hexagonal RbBaP (rubidium barium phosphide) [P63/mmc, #194] by MACE-MPA-0 (machine-learned potential) => heat of formation -0.62 eV per atom
Sc3As2S [Immm], at 15 GPa by PBEsol => calculated E_gap 0.00 eV
trigonal Al2P (aluminum phosphide) [P-3m1, #164] by r2SCAN => calculated E_gap 0.00 eV
scheelite-type HfGeO4, +1.2% biaxial strain in the (001) plane by mBJ => calculated lowest direct band-gap energy E_dir 6.149 eV